Calculated properties

r²SCAN+D3(BJ) gives a sheet of SbSeO [C2] (4 layers) a cleavage energy of 0.40 J/m2.
HSE06+D3 gives an isolated sheet of Sb2S3 (antimony trisulfide) [P2_1/c, no. 14] (thickness of 4 layers) a cleavage energy of 0.25 J/m2.
r²SCAN+D3(BJ) gives an isolated sheet of ZrPt2Se4Te2 [Cm, no. 8] (1-layer) a cleavage energy of 0.42 J/m2.
r²SCAN+D3(BJ) predicts that an isolated sheet of Nb2Se (niobium selenide) [P4/nmm, no. 129] (1-layer) has a cleavage energy of 0.70 J/m2.
r²SCAN+D3(BJ) gives an isolated sheet of Ti2Pt3Se10 (titanium platinum selenide) [C2/m, no. 12] (thickness of 2 layers) a cleavage energy of 0.43 J/m2.
rev-vdW-DF2 predicts that an isolated sheet of InSiS3 [P-31m, no. 162] (thickness of 2 layers) has a cleavage energy of 0.29 J/m2.
rVV10 predicts that an isolated sheet of ZnTe (zinc telluride) [R-3m, no. 166] (1-layer) has a cleavage energy of 0.34 J/m2.
HSE06+D3 predicts that an isolated sheet of Hf3S3Se2Te [Cm, no. 8] (thickness of 2 layers) has a cleavage energy of 0.25 J/m2.
HSE06+D3 gives an isolated sheet of PoHgSe2 [C2/m, no. 12] (1-layer) a cleavage energy of 0.36 J/m2.
rVV10 gives a sheet of Ta2CSb2 [R-3m] (3 layers) (remark: doubtful) a cleavage energy of 0.41 J/m2.
PET-MAD-S 1.6+D3(BJ) (machine-learned potential) predicts that a sheet of NiO2 [P63mc] (1 layer) has a cleavage energy of 0.30 J/m2.
vdW-DF2 gives an isolated sheet of Sr2CaI6 (strontium calcium iodide) [C2/m, no. 12] (1-layer) a cleavage energy of 0.19 J/m2.
HSE06+D3 predicts that an isolated sheet of In3Ga3S2Te4 [Cm, no. 8] (1-layer) has a cleavage energy of 0.17 J/m2.
r²SCAN+rVV10+SOC gives an isolated sheet of Ge2SnF8 [C2/m, no. 12] (thickness of 3 layers) a cleavage energy of 0.25 J/m2.
r²SCAN+D3(BJ) gives an isolated sheet of Hf2TaSSe5 [Cm, no. 8] (thickness of 2 layers) a cleavage energy of 0.40 J/m2.
PET-OMAD-S+D3(BJ) (machine-learned potential) gives an isolated sheet of γ′-gallium selenide (thickness of 2 layers) a cleavage energy of 0.50 J/m2.